Formula; Space group; Case; Method; Remark; Result
surface reaction CHCHCHC* → CHCHCC* + H* over η2-CuAl(001) (Al/Cu termination, b < c < a setting); -; -; optB88-vdW//rev-vdW-DF2; not checked against measurements; ΔE of reaction with adsorbates at infinite separation 0.54 eV
Ta–N bond-breaking step in wet etching of surface-oxidized tantalum nitride by aqueous H2O2 (TaO(OH)2-NHTaO(OH)2 cluster, no O–O scission); -; 3 additional explicit water molecules, 1 M etchant, pathway in which the metal first binds the incoming group; PBE0-D3(BJ)/SMD//B3LYP-D4; "this method missed its lab check; the change with temperature is unreliable; the metal has fewer neighbors than in many solids, so may react far more easily than its film; the metal may hold too few waters; ωB97M-V's barriers on metals are below measured ones; forms with a further bridge, which can be much lower, were left out"; common logarithm of the transition-state theory (TST) rate per bond per second in 1 molar etchant at 80 °C 7.4
cubic yttrium oxide; -; Fe at the Y position, most stable configuration of each charge state; DD-r2SCAN; not checked against measurements; relaxation volume in charge state 0 -12.2 Å^3
amorphous In-Zn-O with In:Zn = 1:5; -; O atom (neighbours Zn at 1.93 Å (which has 4 O), Zn at 1.97 Å (4 O), Zn at 1.98 Å (4 O), Zn at 2.04 Å (4 O)), undefected host, quenched structure no. 3, broadening width 1 eV, energies corrected to reproduce the experimental peak in ZnO; r2SCAN with half a core hole; "such values missed their lab check; a learned potential made the glass"; "photon energy at which the O K-edge absorption cross section first reaches 0.25 Mb 532.01 eV; intensity-weighted mean energy of the O K-edge absorption (528–548 eV) 538.80 eV; position of the only O K-edge absorption peak 537.8 eV"
pseudomorphic Si0.5Ge0.5 on Si(001); -; "Ge atom (bonded to 2 Ge at 2.46 Å and 1 Si at 2.46 Å; 2.0 Å from the defect's centre; 6.5 Å into the Si0.5Ge0.5 from the interface) at a Ge vacancy (charge -1; spin moment 1 μB; 7.8 Å into the Si0.5Ge0.5 from the interface) in a stack"; r2SCAN ΔSCF on HSE06 geometries; "atoms' shifts narrowly missed their lab check; one small model of the interface; the mean of any spin-split line"; Ge 2p BE shift (reference: mean line position inside defect-free Si0.5Ge0.5) -0.77 eV
monoclinic (P21/c) ZrO2 with Y on 12.5% of the cation sites, Si on 6.25% of the cation sites and compensating vacancies on 3.12% of the O sites; -; stress-free, one quasi-random Zr26Y4Si2O62 cell; DFT-HSE06; "not checked against measurements; the monoclinic phase is strongly distorted"; "shortest pseudocubic lattice parameter 5.184 Å; intermediate pseudo-cubic cell parameter 5.207 Å; longest pseudocubic lattice constant 5.384 Å"
rhombohedral Bi2Te3; R-3m; Se on Te's site, on the 3a site with 6 Bi neighbours at a mean 3.27 Å, in the growth that favours it most, with chemical potentials relative to the elements of -0.82 eV for Se and -0.45 eV for Te; r2SCAN+rVV10 with HSE06 band edges; not checked against measurements; "formation energy at the VBM for charge state 0 0.11 eV; formation energy with the Fermi level at midgap 0.11 eV"
amorphous phase of In-Ga-Zn-O with 1:1:4 cation stoichiometry; -; "O atom (bonded to 4 Zn; 2.66 Å from the defect) at interstitial H (charge -1; as H on metal; nearest metals In at 1.8 Å, In at 2.1 Å, Zn at 2.2 Å, Zn at 2.4 Å and Zn at 3.2 Å)"; HSE06 on r2SCAN geometries; "such values missed their lab check; a learned potential made the glass; usually not the lowest form at this charge"; ¹⁷O NMR quadrupolar coupling parameter C_Q 1.54 MHz
amorphous Ga-Zn-O with Ga:Zn = 2:1; -; "Ga atom (bonded to 6 O; 3.63 Å from the defect) at an O vacancy (charge 0; the missing O was bonded to 2 Ga and 2 Zn; nearest metals Ga at 1.6 Å, Ga at 1.8 Å, Zn at 2.5 Å, Zn at 2.6 Å and Zn at 2.8 Å)"; DFT-r2SCAN; "such values missed their lab check; a learned potential made the glass"; "⁷¹Ga C_Q 14.6 MHz; electric-field-gradient (EFG) asymmetry η 0.44"
c-indium oxide; -; defect pair of the H interstitial and an O interstitial, spin-polarized, total moment 0 μB at charge state +1 and 1 μB at charge state 0, not the lowest-energy structure but a metastable one at charge state +1; DD-r2SCAN; one charge is never the lowest (negative U); "donor level (+/0) above Ev 2.03 eV; donor ionization energy (+/0) 1.49 eV"
migration of phosphorus in the plane of the coincidence interface between Cu(111) and the N-terminated (111) face of TiN; -; 4:3 lattice match, 30° rotation, strains of -2.4% and -2.4% in TiN; DFT-r2SCAN; "this method missed its lab check; an idealized interface"; "relative energy of substitutional P, referenced to the most stable P state there 0.00 eV; relative stability of the P_Cu–V_Cu pair (energy above the most stable P state there) 0.12 eV; relative stability of the P interstitial/interstitialcy (energy above the lowest-energy P state there) 2.16 eV"
β-gallium oxide; -; O interstitial, spin-polarized, total moment 1 μB at charge state -1 and 0 μB at charge state -2, not the lowest-energy structure but a metastable one at charge state -2; HISS; "one charge is never the lowest (negative U); one vibration describes it poorly; the host also self-traps holes; from an extrapolated curve; such barriers missed their lab check, and real ones can be far lower"; classical barrier for hole capture at charge state -2 (configuration-coordinate diagram) 0.61 eV
SrF2(111); -; reaction Sr* + 2 F* + 2 PEt3(g) → Sr vacancy + SrF2(PEt3)2(g) at a top Sr atom (originally bonded to 7 F), 1.29 nm² cell; RPBE//r2SCAN+rVV10; not checked against measurements; energy change of the overall reaction per etched atom 4.24 eV
β-Si3N4(0001) with 6.0 OH and 6.0 NH per nm²; -; ordered monolayer of the silanetriol C11H24O3Si (O-H* + R-Si(OH)3 → O-Si(OH)2R* + H2O, R = undec-10-enyl), 2 molecules per nm², 1 per cell; r2SCAN+rVV10 on rev-vdW-DF2 geometries; "this kind of calculation missed its lab check; such changes were mostly too negative; the silanes aren't cross-linked"; change in work function after coating, taken as the vacuum-level step with band bending neglected -0.36 eV
clean Si0.25Ge0.75(001)-2×1; -; band of the Si-H stretch of SiH bonded to two Ge and Si (one mode per cell) at the reacting site after the step PH3(g) → PH2* + H* (at the two atoms of one dimer (bare Si and bare Si)), 2.5 nm² surface cell; rev-vdW-DF2; "not checked against measurements; the product may have lower forms"; infrared band strength per cell for out-of-plane polarisation 13 km/mol
initially bare ZrN(100), after replacing 1.2 N per nm² by 3 Cl each; -; reaction N(surface) + 3/2 Cl2(g) → 3 Cl(surface) + 1/2 N2(g), 0.84 nm² cell; rev-vdW-DF2//r2SCAN+rVV10; not checked against measurements; avg. reaction energy, zero to current coverage -6.01 eV